Relaxed structures from a DFT study of these cases:
- an O vacancy with added 2 H near the interface of monoclinic HfO2(001) on amorphous SiO2
- an O vacancy near the interface of monoclinic HfO2(001) on amorphous SiO2

They can include metastable forms and reference structures, such as a clean host or a free molecule. Learned potentials proposed many of the starting structures, and made any amorphous part.

A periodic cell (H2Hf50O177Si39, charge +2), relaxed in r2SCAN:
268
Lattice="11.4649 0 0 0.1224 11.5557 0 0 0 26.6217" pbc="T T T"
O 0.513 4.067 0.046
O 10.472 1.829 0.099
O 2.881 8.62 0.086
O 7.935 8.855 0.128
O 3.436 11.307 0.093
O 1.163 6.715 0.206
O 6.124 4.144 0.289
O 2.774 2.283 0.503
O 9.64 5.289 0.548
O 0.591 9.294 0.496
O 7.451 0.258 0.612
Hf 5.678 11.409 0.658
O 5.465 7.002 0.762
Hf 3.553 6.767 0.947
Hf 9.998 9.011 0.969
Hf 0.769 2.225 1.206
Hf 7.735 4.494 1.222
Hf 9.118 0.786 1.393
Hf 4.703 3.176 1.351
Hf 2.398 10.084 1.539
Hf 0.125 5.574 1.573
Hf 6.821 7.998 1.677
O 1.182 0.303 1.779
O 8.294 2.691 1.809
O 3.603 4.886 1.761
O 5.84 9.735 1.891
O 10.634 7.354 2.016
O 5.463 1.448 2.348
O 10.123 10.69 2.407
O 0.907 3.766 2.537
O 7.743 6.165 2.461
O 3.283 8.351 2.575
O 10.807 1.744 2.736
O 8.611 8.667 2.743
O 6.286 4.028 2.814
O 1.668 6.268 2.83
O 3.835 10.959 2.796
O 3.531 2.839 3.231
O 10.322 5.11 3.24
O 8.128 0.552 3.286
O 1.228 9.721 3.27
O 5.883 7.581 3.502
Hf 0.325 11.546 3.641
Hf 7.131 2.293 3.662
Hf 2.619 4.61 3.681
Hf 9.495 6.962 3.706
Hf 4.829 9.347 3.741
Hf 3.964 1.047 4.018
Hf 10.855 3.346 4.135
Hf 1.764 7.926 4.119
Hf 8.665 10.304 4.095
Hf 6.315 5.687 4.152
O 1.928 0.774 4.419
O 8.847 3.024 4.513
O 4.316 5.396 4.478
O 6.654 10.023 4.473
O 11.223 7.542 4.594
O 5.857 1.305 5.037
O 1.3 3.624 5.097
O 8.21 5.921 5.114
O 10.543 10.537 5.068
O 3.64 8.236 5.171
O 11.131 1.455 5.335
O 6.586 3.772 5.379
O 2.057 6.072 5.423
O 8.95 8.382 5.407
O 4.367 10.707 5.371
O 3.589 2.029 5.92
O 1.362 8.976 5.932
O 8.276 11.308 5.947
O 10.492 4.389 5.957
O 5.956 6.593 6.064
Hf 1.583 1.726 6.264
Hf 8.475 4.05 6.319
Hf 10.855 8.623 6.347
Hf 6.28 10.958 6.289
Hf 3.929 6.357 6.359
Hf 9.903 0.411 6.712
Hf 5.315 2.736 6.698
Hf 3.108 9.639 6.744
Hf 0.767 5.064 6.756
Hf 7.693 7.352 6.778
O 4.342 4.513 7.123
O 6.728 9.139 7.137
O 2.137 11.431 7.064
O 8.989 2.238 7.168
O 11.334 6.872 7.281
O 6.214 1.043 7.677
O 1.638 3.363 7.702
O 10.879 10.273 7.686
O 8.577 5.665 7.755
O 4.009 7.949 7.792
O 0.097 1.287 7.923
O 7.017 3.626 7.97
O 2.436 5.923 8.05
O 4.779 10.512 7.968
O 9.352 8.195 8.107
O 1.989 9.27 8.539
O 8.835 0.069 8.586
O 4.287 2.421 8.573
O 11.129 4.712 8.61
O 6.675 7.054 8.696
Hf 7.891 1.865 8.898
Hf 3.323 4.205 8.937
Hf 1.074 11.086 8.856
Hf 5.682 8.817 8.956
Hf 10.239 6.512 9.068
Hf 4.707 0.577 9.289
Hf 0.119 2.893 9.308
Hf 7.121 5.205 9.368
Hf 2.517 7.531 9.441
Hf 9.378 9.824 9.412
O 2.7 0.227 9.691
O 5.108 4.934 9.788
O 7.389 9.554 9.804
O 9.619 2.368 9.94
O 0.529 7.064 10.037
O 6.591 0.824 10.288
O 1.994 3.136 10.268
O 8.977 5.357 10.343
O 11.262 10.108 10.298
O 0.426 1.014 10.448
O 4.424 7.752 10.415
O 7.308 3.311 10.511
O 2.846 5.568 10.636
O 5.104 10.207 10.592
O 9.711 7.93 10.867
O 4.304 1.544 11.111
O 11.234 3.851 11.229
O 2.135 8.779 11.152
O 9.004 10.865 11.299
Hf 2.292 1.323 11.422
Hf 9.179 3.681 11.547
O 6.765 6.143 11.507
Hf 4.777 5.898 11.57
Hf 0.165 8.195 11.749
Hf 7.024 10.471 11.666
Hf 10.626 0.149 11.773
Hf 6.115 2.208 11.803
Hf 1.507 4.591 11.982
Hf 3.873 9.34 11.968
O 5.069 3.932 12.408
O 2.731 11.021 12.377
Hf 8.388 7.066 12.452
O 7.415 8.774 12.482
O 1.54 6.803 12.628
O 2.563 2.946 12.778
O 7.162 0.668 12.928
O 9.653 1.588 12.913
O 11.512 10.091 12.861
O 0.801 0.816 12.971
O 7.653 3.07 13.018
O 9.359 5.023 13.027
O 4.096 7.544 12.991
O 5.274 10.624 13.141
O 3.333 5.226 13.304
O 10.548 7.122 13.277
Si 1.437 10.838 13.443
Si 3.962 3.382 13.52
O 4.836 1.806 13.569
O 0.464 4.753 13.634
Si 2.807 6.737 13.637
Si 8.223 1.699 13.676
Si 10.591 5.568 13.957
O 2.115 9.384 14.016
Si 4.947 0.275 14.219
O 8.066 6.893 14.413
O 3.515 0.027 14.931
O 3.849 3.527 15.096
O 2.491 7.17 15.169
O 1.204 11.364 15.206
H 0.602 0.648 15.271
O 8.141 1.652 15.291
O 5.961 0.331 15.462
O 10.364 5.199 15.522
Si 1.863 8.637 15.468
Si 8.224 7.458 15.904
O 0.322 8.637 15.867
O 9.183 8.795 15.868
Si 2.672 11.178 16.124
Si 6.818 1.45 16.267
O 6.022 2.862 16.413
Si 4.615 3.677 16.501
O 6.78 7.819 16.493
O 2.66 9.617 16.505
O 4.758 5.261 16.755
Si 10.493 9.018 16.795
O 8.868 6.462 17.043
Si 10.211 5.556 17.102
O 2.589 0.605 17.334
O 10.616 10.53 17.39
O 0.122 6.334 17.483
O 3.607 3.058 17.589
O 7.117 0.87 17.734
O 4.547 7.802 17.663
Si 6.071 8.377 17.819
O 6.355 9.965 17.828
Si 4.181 6.233 17.931
H 10.377 8.205 17.985
O 2.602 6.052 18.116
O 10.083 4.43 18.295
Si 2.974 1.812 18.364
Si 1.151 6.35 18.739
Si 7.118 11.106 18.699
O 1.57 2.197 19.015
Si 10.259 10.8 18.977
O 8.644 10.778 19.143
O 6.602 7.809 19.249
O 10.875 0.623 19.335
O 4.955 5.75 19.259
O 4.071 1.268 19.37
O 1.183 7.788 19.464
Si 10.724 4.38 19.831
O 0.646 5.223 19.776
O 10.87 9.659 19.949
Si 0.453 1.627 20.048
O 6.176 11.274 20.004
Si 6.099 6.522 20.096
O 7.343 5.547 20.345
O 11.028 2.909 20.41
Si 0.782 8.977 20.466
O 1.985 10.081 20.459
Si 4.909 0.684 20.618
O 9.752 5.008 20.951
O 1.249 0.932 21.285
O 5.772 1.851 21.299
O 5.414 6.894 21.524
Si 8.279 5.078 21.575
Si 2.308 11.185 21.621
O 3.903 11.548 21.581
O 5.171 4.261 21.954
O 0.585 8.477 21.999
O 7.699 3.635 22.11
Si 6.188 3.044 22.286
Si 4.986 5.745 22.583
O 8.252 6.208 22.753
O 1.813 10.533 23.04
O 3.493 5.86 23.12
Si 0.788 9.288 23.392
O 5.977 2.418 23.779
O 5.948 5.82 23.885
O 10.827 9.797 23.942
Si 7.34 6.588 24.049
O 10.124 0.673 24.317
O 7.065 8.148 24.303
O 11.215 2.966 24.406
O 1.672 4.676 24.356
O 8.305 10.362 24.484
O 3.488 1.392 24.564
Si 3.186 5.155 24.554
O 1.34 8.334 24.577
Si 4.772 2.394 24.838
O 10.662 5.477 24.759
Si 9.831 10.73 24.789
O 4.109 3.857 24.886
Si 0.298 4.343 25.057
Si 11.071 1.594 25.197
Si 7.274 9.411 25.302
O 8.094 6.003 25.373
O 1.104 1.056 25.685
O 3.443 6.168 25.732
O 5.946 10.211 25.706
Si 9.656 6.197 25.791
Si 2.742 1.071 25.968
O 10.114 7.708 26.011
Si 1.383 8.19 26.18
O 5.205 1.812 26.318
O 9.983 10.748 26.414

A periodic cell (H2Hf50O177Si39, charge +4), relaxed in r2SCAN:
268
Lattice="11.4649 0 0 0.1224 11.5557 0 0 0 26.6217" pbc="T T T"
O 0.521 4.064 0.044
O 10.497 1.8 0.095
O 2.87 8.613 0.109
O 7.942 8.821 0.128
O 3.469 11.306 0.086
O 1.13 6.728 0.161
O 6.141 4.111 0.258
O 2.791 2.266 0.518
O 9.641 5.263 0.54
O 0.571 9.297 0.461
O 7.446 0.257 0.618
Hf 5.639 11.385 0.721
O 5.4 6.943 0.81
Hf 9.987 8.98 0.992
Hf 3.478 6.762 1.07
Hf 0.782 2.208 1.208
Hf 7.754 4.467 1.221
Hf 9.157 0.759 1.402
Hf 4.7 3.156 1.385
Hf 0.112 5.541 1.582
Hf 2.401 10.086 1.553
Hf 6.816 7.946 1.674
O 1.19 0.289 1.774
O 8.288 2.649 1.769
O 3.609 4.848 1.761
O 5.858 9.694 1.884
O 10.648 7.333 2.009
O 5.476 1.409 2.346
O 7.746 6.13 2.448
O 10.131 10.654 2.401
O 0.912 3.747 2.538
O 3.292 8.344 2.584
O 10.803 1.717 2.723
O 8.604 8.632 2.733
O 6.293 3.991 2.794
O 1.724 6.263 2.764
O 3.872 10.943 2.764
O 3.557 2.818 3.243
O 10.333 5.09 3.225
O 8.144 0.531 3.278
O 1.235 9.704 3.258
O 5.895 7.557 3.496
Hf 7.136 2.264 3.68
Hf 2.622 4.584 3.698
Hf 9.498 6.943 3.721
Hf 0.329 11.531 3.658
Hf 4.846 9.326 3.757
Hf 3.968 1.018 4.043
Hf 10.863 3.319 4.15
Hf 1.767 7.909 4.138
Hf 8.668 10.278 4.107
Hf 6.322 5.652 4.163
O 1.936 0.746 4.413
O 8.851 3.011 4.488
O 4.322 5.38 4.461
O 6.66 10.002 4.468
O 11.232 7.518 4.583
O 5.866 1.288 5.034
O 1.312 3.602 5.093
O 8.22 5.904 5.103
O 10.551 10.522 5.062
O 3.649 8.221 5.167
O 11.141 1.439 5.326
O 6.595 3.753 5.366
O 2.059 6.053 5.394
O 8.961 8.364 5.395
O 4.374 10.694 5.359
O 3.595 2 5.921
O 10.497 4.367 5.946
O 1.367 8.958 5.923
O 8.281 11.284 5.94
O 5.961 6.567 6.054
Hf 1.588 1.707 6.28
Hf 8.48 4.033 6.328
Hf 6.285 10.939 6.305
Hf 3.933 6.341 6.364
Hf 10.857 8.606 6.358
Hf 9.906 0.394 6.723
Hf 5.322 2.72 6.709
Hf 0.772 5.049 6.764
Hf 7.697 7.335 6.787
Hf 3.114 9.624 6.755
O 4.344 4.495 7.108
O 6.73 9.119 7.127
O 2.14 11.412 7.059
O 8.987 2.219 7.151
O 11.34 6.855 7.27
O 6.217 1.021 7.672
O 1.642 3.342 7.695
O 8.579 5.642 7.746
O 10.885 10.252 7.681
O 4.013 7.929 7.785
O 0.1 1.268 7.919
O 7.019 3.606 7.963
O 2.44 5.904 8.031
O 4.782 10.492 7.96
O 9.357 8.178 8.093
O 1.992 9.254 8.531
O 8.844 0.056 8.58
O 4.295 2.408 8.568
O 11.138 4.7 8.602
O 6.684 7.041 8.688
Hf 7.895 1.85 8.904
Hf 3.329 4.191 8.938
Hf 1.077 11.071 8.866
Hf 5.684 8.8 8.965
Hf 10.243 6.498 9.074
Hf 4.708 0.561 9.295
Hf 0.121 2.879 9.313
Hf 7.124 5.19 9.376
Hf 2.52 7.512 9.446
Hf 9.381 9.805 9.419
O 2.7 0.217 9.684
O 5.109 4.922 9.779
O 7.391 9.546 9.794
O 9.623 2.365 9.924
O 0.53 7.054 10.029
O 6.595 0.815 10.282
O 2.001 3.128 10.261
O 8.986 5.346 10.34
O 11.271 10.094 10.298
O 0.427 1.003 10.449
O 4.429 7.741 10.409
O 7.316 3.298 10.506
O 2.846 5.564 10.621
O 5.106 10.198 10.586
O 9.71 7.926 10.845
O 4.306 1.53 11.106
O 2.138 8.764 11.144
O 11.24 3.835 11.229
O 9.011 10.852 11.294
Hf 2.295 1.313 11.428
O 6.767 6.126 11.489
Hf 9.185 3.664 11.556
Hf 4.778 5.887 11.571
Hf 0.161 8.199 11.742
Hf 7.026 10.47 11.666
Hf 10.63 0.143 11.782
Hf 6.117 2.2 11.803
Hf 1.518 4.583 11.973
Hf 3.879 9.337 11.974
O 5.067 3.922 12.397
Hf 8.385 7.057 12.442
O 2.73 11.011 12.37
O 7.41 8.761 12.464
O 1.54 6.805 12.618
O 2.564 2.938 12.774
O 7.171 0.666 12.919
O 9.652 1.603 12.89
O 11.517 10.085 12.864
O 0.804 0.809 12.974
O 7.65 3.071 13.016
O 9.361 5.02 13.025
O 4.099 7.536 12.984
O 5.28 10.62 13.13
O 3.329 5.223 13.281
O 10.539 7.128 13.261
Si 3.968 3.365 13.517
Si 1.443 10.832 13.45
O 4.835 1.797 13.565
O 0.47 4.776 13.622
Si 2.809 6.731 13.632
Si 8.226 1.701 13.674
Si 10.59 5.581 13.951
O 2.127 9.375 14.008
Si 4.954 0.265 14.22
O 8.049 6.89 14.402
O 3.523 0.008 14.927
O 3.861 3.544 15.086
O 2.487 7.156 15.162
O 1.219 11.356 15.213
H 0.614 0.638 15.286
O 8.15 1.651 15.286
O 5.977 0.323 15.451
O 10.376 5.22 15.516
Si 1.87 8.629 15.462
O 0.322 8.638 15.844
Si 8.199 7.448 15.9
O 9.177 8.773 15.856
Si 2.691 11.162 16.132
Si 6.824 1.446 16.262
O 6.02 2.852 16.407
Si 4.617 3.671 16.5
O 6.764 7.834 16.487
O 2.665 9.598 16.503
O 4.772 5.25 16.776
Si 10.494 9.023 16.762
O 8.837 6.446 17.034
Si 10.188 5.559 17.097
O 2.637 0.569 17.354
O 10.599 10.526 17.375
O 0.079 6.374 17.501
O 3.589 3.049 17.568
O 4.524 7.794 17.648
O 7.124 0.865 17.727
Si 6.041 8.384 17.812
O 6.314 9.973 17.826
Si 4.162 6.228 17.927
H 10.375 8.203 17.965
O 2.576 6.036 18.076
O 10.077 4.423 18.276
Si 2.964 1.813 18.361
Si 1.144 6.344 18.734
Si 7.097 11.106 18.692
O 1.532 2.175 18.969
Si 10.231 10.784 18.964
O 8.62 10.748 19.134
O 6.57 7.819 19.246
O 4.901 5.772 19.286
O 10.845 0.598 19.35
O 4.048 1.33 19.413
O 1.206 7.775 19.468
Si 10.713 4.374 19.814
O 0.639 5.211 19.763
O 10.855 9.621 19.908
Si 0.431 1.621 20.025
O 6.159 11.301 19.995
Si 6.067 6.538 20.098
O 7.313 5.562 20.342
O 11.007 2.903 20.394
Si 0.775 8.97 20.445
O 1.959 10.091 20.444
Si 4.893 0.698 20.628
O 9.738 5.016 20.926
O 1.241 0.947 21.267
O 5.753 1.839 21.359
O 5.405 6.906 21.544
Si 8.268 5.087 21.551
Si 2.293 11.197 21.6
O 3.889 11.539 21.58
O 5.144 4.267 21.984
O 0.57 8.48 21.984
O 7.688 3.65 22.096
Si 6.183 3.06 22.294
Si 4.979 5.757 22.597
O 8.247 6.207 22.749
O 1.789 10.552 23.026
O 3.497 5.897 23.176
Si 0.791 9.291 23.365
O 6.009 2.482 23.817
O 5.939 5.822 23.906
Si 7.337 6.579 24.039
O 10.83 9.758 23.968
O 10.146 0.647 24.317
O 1.664 4.661 24.348
O 7.056 8.142 24.309
O 11.215 2.95 24.406
O 1.375 8.344 24.548
O 8.307 10.35 24.482
O 3.537 1.42 24.588
Si 3.164 5.156 24.573
O 10.659 5.464 24.751
Si 9.835 10.712 24.775
Si 4.808 2.436 24.865
O 4.104 3.887 24.955
Si 0.289 4.327 25.051
Si 11.092 1.574 25.189
Si 7.285 9.395 25.303
O 8.086 5.999 25.376
O 1.131 1.048 25.672
O 5.979 10.225 25.74
O 3.323 6.158 25.807
Si 9.648 6.172 25.782
Si 2.761 1.072 25.968
O 10.107 7.687 26.01
Si 1.391 8.21 26.143
O 5.239 1.835 26.345
O 9.944 10.733 26.42

A periodic cell (H2Hf50O177Si39, charge +2), relaxed in r2SCAN:
268
Lattice="11.4649 0 0 0.1224 11.5557 0 0 0 26.6217" pbc="T T T"
O 10.48 1.837 0.105
O 0.517 4.074 0.051
O 2.889 8.624 0.099
O 7.94 8.842 0.113
O 3.444 11.316 0.085
O 1.162 6.722 0.209
O 6.159 4.149 0.289
O 2.788 2.295 0.498
O 9.643 5.31 0.522
O 0.599 9.308 0.507
O 7.461 0.259 0.609
Hf 5.69 11.41 0.657
O 5.463 7.007 0.768
Hf 3.553 6.772 0.974
Hf 10.004 9.018 0.973
Hf 0.781 2.233 1.21
Hf 7.761 4.495 1.233
Hf 4.728 3.181 1.35
Hf 9.127 0.788 1.397
Hf 2.414 10.097 1.544
Hf 0.131 5.58 1.575
Hf 6.829 7.998 1.673
O 1.198 0.314 1.776
O 8.314 2.692 1.814
O 3.627 4.885 1.763
O 5.858 9.739 1.889
O 10.641 7.359 2.011
O 5.479 1.453 2.341
O 10.136 10.695 2.407
O 0.92 3.775 2.537
O 7.756 6.171 2.461
O 3.3 8.362 2.58
O 10.82 1.751 2.733
O 8.621 8.675 2.736
O 6.303 4.031 2.816
O 1.694 6.276 2.812
O 3.856 10.968 2.79
O 3.547 2.844 3.225
O 10.327 5.116 3.231
O 8.14 0.557 3.284
O 1.244 9.732 3.267
O 5.898 7.588 3.502
Hf 0.217 0.001 3.641
Hf 7.148 2.3 3.669
Hf 2.637 4.615 3.679
Hf 9.505 6.973 3.707
Hf 4.848 9.356 3.744
Hf 3.981 1.056 4.018
Hf 10.868 3.354 4.136
Hf 1.781 7.936 4.118
Hf 8.679 10.31 4.096
Hf 6.331 5.694 4.156
O 1.945 0.781 4.414
O 8.862 3.03 4.514
O 4.333 5.402 4.474
O 6.67 10.028 4.475
O 11.238 7.552 4.583
O 5.873 1.314 5.035
O 1.315 3.634 5.092
O 8.227 5.931 5.115
O 10.558 10.549 5.061
O 3.658 8.245 5.167
O 11.148 1.466 5.323
O 6.604 3.78 5.381
O 2.071 6.083 5.41
O 8.965 8.392 5.401
O 4.387 10.719 5.366
O 3.606 2.044 5.912
O 1.378 8.992 5.918
O 8.291 11.32 5.942
O 10.508 4.399 5.952
O 5.973 6.602 6.062
Hf 1.599 1.741 6.258
Hf 8.491 4.061 6.323
Hf 10.871 8.637 6.341
Hf 6.297 10.967 6.295
Hf 3.945 6.367 6.356
Hf 9.919 0.425 6.706
Hf 5.332 2.742 6.7
Hf 3.126 9.65 6.738
Hf 0.783 5.081 6.751
Hf 7.71 7.363 6.782
O 4.362 4.522 7.117
O 6.748 9.149 7.139
O 2.167 11.451 7.059
O 9.009 2.253 7.169
O 11.345 6.884 7.265
O 6.233 1.053 7.676
O 1.655 3.378 7.696
O 10.896 10.289 7.67
O 8.595 5.674 7.759
O 4.028 7.962 7.781
O 0.116 1.306 7.9
O 7.035 3.636 7.973
O 2.455 5.936 8.029
O 4.798 10.52 7.968
O 9.369 8.21 8.099
O 2.001 9.281 8.51
O 8.854 0.085 8.578
O 4.297 2.424 8.571
O 11.15 4.734 8.609
O 6.695 7.065 8.695
Hf 1.095 11.1 8.841
Hf 7.912 1.879 8.9
Hf 3.341 4.216 8.927
Hf 5.694 8.826 8.964
Hf 10.261 6.534 9.067
Hf 4.722 0.584 9.298
Hf 0.141 2.908 9.299
Hf 7.145 5.218 9.373
Hf 2.537 7.55 9.423
Hf 9.39 9.841 9.408
O 2.724 0.204 9.709
O 5.132 4.94 9.779
O 7.403 9.558 9.81
O 9.643 2.383 9.945
O 0.546 7.116 10.001
O 6.612 0.836 10.282
O 2.013 3.148 10.261
O 11.277 10.129 10.272
O 0.451 1.032 10.397
O 8.997 5.389 10.365
O 4.437 7.756 10.399
O 7.343 3.324 10.515
O 2.859 5.574 10.601
O 5.121 10.215 10.6
O 9.731 7.955 10.856
O 4.327 1.545 11.12
O 2.155 8.835 11.104
O 11.255 3.87 11.226
O 9.018 10.887 11.284
Hf 2.298 1.32 11.425
O 6.777 6.174 11.503
Hf 9.209 3.694 11.566
Hf 4.783 5.916 11.553
Hf 10.641 0.209 11.74
Hf 0.202 8.266 11.721
Hf 7.046 10.491 11.668
Hf 6.139 2.22 11.798
Hf 1.541 4.595 11.965
Hf 3.861 9.386 11.983
O 5.088 3.94 12.386
Hf 8.409 7.088 12.419
O 1.551 6.809 12.546
O 7.473 8.803 12.501
O 2.76 11.065 12.462
O 2.591 2.951 12.772
O 11.507 10.144 12.813
O 7.206 0.703 12.915
O 0.793 0.858 12.887
O 9.659 1.673 12.868
O 7.655 3.121 13.033
O 9.405 5.062 13.049
O 4.103 7.573 12.972
O 5.309 10.639 13.137
O 3.348 5.256 13.244
O 10.578 7.201 13.273
Si 4 3.363 13.498
Si 1.407 10.896 13.492
O 4.878 1.818 13.582
O 0.501 4.797 13.632
Si 2.802 6.757 13.579
Si 8.245 1.75 13.672
Si 10.653 5.654 13.917
O 2.058 9.267 13.871
Si 4.977 0.275 14.231
O 8.066 6.901 14.406
H 10.316 10.475 14.946
O 3.599 0.065 15.008
O 3.899 3.6 15.059
O 2.456 7.123 15.126
O 1.25 11.273 15.111
O 8.168 1.709 15.293
O 6.065 0.294 15.416
Si 1.883 8.63 15.368
O 10.502 5.44 15.538
Si 8.132 7.382 15.92
O 0.324 8.523 15.897
Si 2.59 11.153 16.032
O 9.184 8.604 16.122
Si 10.463 9.559 16.061
Si 6.849 1.426 16.258
O 2.701 9.561 16.4
O 5.986 2.794 16.459
Si 4.578 3.611 16.508
O 6.691 7.808 16.459
O 4.74 5.179 16.859
O 8.652 6.28 17.047
H 0.107 7.361 16.96
Si 10.078 5.571 17.073
O 2.513 0.453 17.354
O 10.646 10.346 17.449
O 3.491 2.955 17.493
O 11.366 6.63 17.641
O 4.456 7.762 17.62
O 7.171 0.811 17.712
Si 5.972 8.36 17.785
O 6.268 9.944 17.816
Si 4.086 6.208 17.923
O 2.466 6.037 17.985
O 10.157 4.414 18.191
Si 2.891 1.703 18.299
Si 7.088 11.057 18.677
Si 1.156 6.375 18.829
O 1.493 2.099 18.977
Si 10.215 10.631 18.989
O 8.598 10.639 19.116
O 6.497 7.775 19.211
O 4.023 1.255 19.324
O 4.733 5.808 19.343
O 10.824 0.448 19.418
O 1.312 7.75 19.593
O 0.588 5.191 19.726
Si 10.675 4.317 19.773
O 10.81 9.443 19.918
Si 0.391 1.537 20.022
O 6.157 11.286 19.981
Si 5.982 6.519 20.095
O 10.944 2.839 20.314
O 7.221 5.513 20.279
Si 0.766 8.957 20.523
O 1.893 10.123 20.471
Si 4.865 0.689 20.572
O 9.659 4.981 20.815
O 1.202 0.957 21.309
O 5.703 1.874 21.254
Si 8.197 5.065 21.491
O 3.866 11.552 21.549
O 5.396 6.915 21.554
Si 2.271 11.214 21.634
O 7.66 3.62 22.046
O 5.143 4.279 21.968
O 0.583 8.472 22.051
Si 6.146 3.04 22.258
Si 4.976 5.76 22.613
O 8.214 6.208 22.654
O 1.806 10.551 23.055
O 3.487 5.882 23.156
Si 0.791 9.306 23.431
O 5.97 2.399 23.746
O 5.963 5.834 23.891
Si 7.361 6.604 23.996
O 10.826 9.81 23.96
O 10.126 0.686 24.322
O 7.092 8.165 24.259
O 11.194 2.982 24.412
O 1.7 4.622 24.363
O 8.305 10.381 24.488
O 3.491 1.405 24.561
Si 3.197 5.146 24.581
O 1.356 8.351 24.598
O 10.717 5.512 24.749
Si 4.786 2.392 24.833
Si 9.828 10.748 24.802
O 4.151 3.866 24.888
Si 0.312 4.346 25.062
Si 11.072 1.608 25.203
O 8.148 6.019 25.289
Si 7.28 9.409 25.291
O 1.11 1.075 25.678
O 5.95 10.204 25.703
O 3.434 6.157 25.761
Si 9.686 6.221 25.767
Si 2.749 1.083 25.967
O 10.137 7.732 26.001
Si 1.389 8.199 26.201
O 5.225 1.814 26.308
O 9.985 10.761 26.423
